Computed values

dissociation of adsorbed TiI2 into adsorbed TiI and I on Si/Ti-terminated C54 TiSi2(131) (a < b < c setting) by rev-vdW-DF2 (remark: this method missed its lab check) => activation barrier relative to the adsorbed reactant 0.76 eV
face-centred cubic rhodium (110) surface carrying one chlorine adatom per surface cell, surface cell area 123 Å² by r2SCAN + Boltzmann transport (remark: this method missed its lab check) => 1 - p (0 for a specular surface) 0.580, current-direction-averaged slope of film resistivity versus inverse thickness per surface, thick-film limit 3.46 μΩ cm nm, excess resistivity × film thickness per surface, thick-film limit, for current flow along [1-10] 2.67 μΩ cm nm, excess resistivity × film thickness per surface, thick-film limit, for current flow along [001] 4.25 μΩ cm nm, diffuse-scattering cross-section of a single defect 8.9 Å², surface-defect resistivity increase times thickness, referred to the clean surface, per 1 nm⁻² of defects 0.53 μΩ cm nm
aqueous complexation of [Sn(H2O)5]²⁺ by C6H5N3 yielding [Sn(C6H5N3)(H2O)3]²⁺ + 2 H2O, ligand, in any protonation state: benzotriazole by ωB97M-V/SMD//B3LYP-D4 with no outer waters (remark: this method missed its lab check; the method's mean absolute error on like measurements is 8.1 log units) => log₁₀ K_bind (25 °C) -0.6, standard reaction Gibbs energy at 25 °C 3.6 kJ/mol
AlN(0001) with three NH2 and one NH3 per four surface Al atoms, reaction N-H* + hexyne → N-(hexyne·H)* (hexyne = 3-hexyne), lateral cell area: 1.00 nm² by rev-vdW-DF2//r2SCAN+rVV10 (remark: r2SCAN+rVV10 missed its lab check on barriers; a higher saddle may lie on the way; a lower path may exist; the polar slab has an unscreened field) => E_a from the adsorbed state 1.83 eV, energy of the transition state with respect to the separated reactants 1.36 eV
MgF2 (P42/mnm), cleavage on the (101) plane, rutile-type structure, cut between atomic planes 1.00 Å apart, with F outermost on both sides by r2SCAN meta-GGA => decohesion energy without relaxation at a separation of 1.05 Å beyond the equilibrium interplanar spacing 1.455 J m⁻², decohesion energy without relaxation at a separation of 1.4 Å beyond the equilibrium interplanar spacing 1.734 J m⁻², decohesion energy without relaxation at a separation of 1.9 Å beyond the equilibrium interplanar spacing 1.953 J m⁻², decohesion energy without relaxation at a separation of 2.6 Å beyond the equilibrium interplanar spacing 2.079 J m⁻², decohesion energy without relaxation at a separation of 3.6 Å beyond the equilibrium interplanar spacing 2.131 J m⁻², rigid separation energy in the large-separation limit 2.148 J m⁻²
α-cristobalite SiO2(101) with 4.9 single silanols per nm², adsorbed product of the step O-AlMe(OiPr)* + O3 → O-Al(OiPr)(CH2-OOOH)* (earlier: AlMe2(OiPr) monomer binds at O-H and loses Me as CH4), coverage 0.61 per nm² by r2SCAN on r2SCAN+rVV10 geometries (remark: the product may have lower forms) => E_vac(with adsorbate) − E_vac(without adsorbate) -0.24 eV
the gas-phase dissociative electron attachment e⁻ + SiH3F → SiH2F⁻ + H by PBE0-D3(BJ)//ωB97X-D3(BJ) (remark: not checked against measurements) => 0 K thermochemical threshold energy 2.40 eV
(101) surface of anatase TiO2, initially clean, following adsorption of 3.4 HBr nm⁻², lateral cell area of 1.16 nm² by HSE06//r2SCAN+rVV10 => E_VBM − E_vac for the upper half of the slab -7.96 eV, LUMO energy of the top half of the slab with respect to the vacuum level -5.38 eV
Fe–Pb pair (neutral atoms, isolated), collision: head-on, energy: CM frame, electronic state: lowest found by scalar-relativistic LDA (remark: not checked against measurements) => distance of closest approach at 300 eV 0.893 Å, distance of closest approach at 1000 eV 0.660 Å, distance of closest approach at 3000 eV 0.4812 Å
an isolated pair of neutral V and Ni atoms, lowest electronic state found, head-on collision, by centre-of-mass energy by scalar-relativistic CCSD(T) (remark: not checked against measurements) => distance of closest approach at 3 eV 1.486 Å, distance of closest approach at 10 eV 1.310 Å, distance of closest approach at 30 eV 1.129 Å, distance of closest approach at 100 eV 0.908 Å, distance of closest approach at 300 eV 0.703 Å, distance of closest approach at 1000 eV 0.514 Å
gas-phase dissociation RuCp(CO)2 → Ru(CO)2 + Cp by PBE0-D3(BJ)//ωB97X-D3(BJ) (remark: not checked against measurements) => bond dissociation energy D_0 4.06 eV
the gas-phase dissociation WClBr → WBr + Cl by CCSD(T)//ωB97X-D3(BJ) (remark: not checked against measurements; a ground state's spin is unsure) => bond dissociation energy D_0 4.48 eV
hydroxylated (-111) face of monoclinic-phase HfO2 bearing 2.3 terminal and 2.3 bridging OH groups per square nanometer, surface O atom (bonded to Hf, and to Hf of the adsorbate; accepting an H bond from O; level with the adsorbate-free surface's top heavy atom) beside the adsorbed product of the step O-Hf(OMe)3* + H2O → O-Hf(OH)(OMe)2* + MeOH (earlier: Hf(OMe)4 monomer binds at O-H and loses OMe as MeOH), 0.76 nm⁻² coverage by r2SCAN ΔSCF on r2SCAN+rVV10 geometries (remark: its lab check passed, but had no case like this; the product may have lower forms) => O 1s core ionization energy (relative to the vacuum level of the surface with no adsorbate, calibrated using one experimental peak) 535.08 eV, O 1s CLS relative to the substrate component -0.12 eV, O 1s XPS shift due to initial-state effects, measured from the substrate's own peak -0.29 eV, relaxation contribution to the O 1s chemical shift with respect to the substrate peak 0.17 eV
amorphous InGaZnO4, Zn atom (bonded to 4 O; 2.51 Å from the defect) at interstitial H (charge +1; as a hydroxyl; nearest metals Zn at 2.3 Å, Zn at 2.4 Å, Zn at 2.5 Å, In at 2.5 Å and In at 2.7 Å) by r2SCAN meta-GGA (remark: not checked against measurements; a learned potential made the glass; without the cell's charged background, about 0.2 eV higher per unit of positive charge; with the core hole its sign may differ) => Zn 1s binding energy shift without final-state effects, relative to the Zn average in the defect-free film -0.32 eV, initial-state ΔBE(Zn 1s) vs. the same atom without the defect 0.20 eV
β-silicon nitride, carbon replacing silicon neighboring a hydrogen interstitial defect, charge 0, spin 1/2, about Cs symmetry, nucleus: Si with 4 N at 1.72 to 1.77 Å, 2.79 Å from the atom with the most spin, mean of 2 alike by PBEsol on HSE06 geometries (remark: this charge is never the stable one) => ∫(ρ↑ − ρ↓) dV over the atom's Voronoi cell 0.014 electrons
N-incorporated SiO2 on the polar surfaces of 4H-SiC, added C atom (bonded to 4 C at 1.63 to 1.69 Å; 5.8 Å into the 4H-SiC from the interface at the Si face (0001) of 4H-SiC) at C on Si's site (charge 0; 5.8 Å into the 4H-SiC from the interface at the Si face (0001) of 4H-SiC) in a stack by r2SCAN ΔSCF on HSE06 geometries (remark: atoms' shifts narrowly missed their lab check; one small model of the interface) => ΔE_B(C 1s) relative to the mean E_B inside the 4H-SiC without the defect 3.29 eV